{"formula": "amorphous Zr70Si30 oxide", "xc": "r²SCAN with HSE06's shift", "remark": "a learned potential made the glass", "computed Tauc-plot optical bandgap [eV]": 5.315, "refractive index (633 nm)": 1.976}
{"formula": "glassy silicon boron oxynitride (Si₀.₇₅B₀.₂₅O₁.₅₀₇N₀.₂₄₅)", "xc": "r²SCAN with HSE06's shift", "remark": "a learned potential made the glass", "computed Tauc-plot optical bandgap [eV]": 5.827, "refractive index (633 nm)": 1.529}
{"formula": "glassy Al₀.₆₁Zr₀.₃₂Nb₀.₀₇Ox", "xc": "r²SCAN with HSE06's shift", "remark": "a learned potential made the glass", "computed Tauc-plot optical bandgap [eV]": 4.664, "refractive index (633 nm)": 1.920}
{"formula": "glassy Si₀.₅₃Al₀.₂₉Ca₀.₁₃Ti₀.₀₅Ox", "xc": "r²SCAN with HSE06's shift", "remark": "a learned potential made the glass", "computed Tauc-plot optical bandgap [eV]": 4.141, "refractive index (633 nm)": 1.601}
{"formula": "amorphous Ta89Si11 oxide", "xc": "r²SCAN with HSE06's shift", "remark": "a learned potential made the glass", "computed Tauc-plot optical bandgap [eV]": 4.758, "refractive index (633 nm)": 2.049}
{"formula": "glassy Hf₀.₅₁Si₀.₂₇Nb₀.₂₂Ox", "xc": "r²SCAN with HSE06's shift", "remark": "a learned potential made the glass", "computed Tauc-plot optical bandgap [eV]": 4.451, "refractive index (633 nm)": 1.954}
{"formula": "glassy Se₀.₃₁Si₀.₃Ge₀.₂Te₀.₁₉", "xc": "r²SCAN with HSE06's shift", "remark": "a learned potential made the glass; this method failed a lab check: Tauc gap, between like materials", "computed Tauc-plot optical bandgap [eV]": 1.244}
{"formula": "glassy aluminum calcium oxynitride (Al₀.₈Ca₀.₂O₀.₆₈₅N₀.₄₇₆)", "xc": "r²SCAN with HSE06's shift", "remark": "a learned potential made the glass", "computed Tauc-plot optical bandgap [eV]": 4.374, "refractive index (633 nm)": 1.875}